First-principles data

| compound | case | method | remark | shortest N_ads–Sn_surf bond distance [Å] | maximum adsorption-induced F–N bond length change [Å] |
|---|---|---|---|---|---|
| NF3 adsorbed on bare rutile SnO2(110) | coverage 0.78 per nm², intact | r2SCAN+rVV10 | at best metastable, as a reacted form is lower in r2SCAN+rVV10 | 2.58 | -0.023 |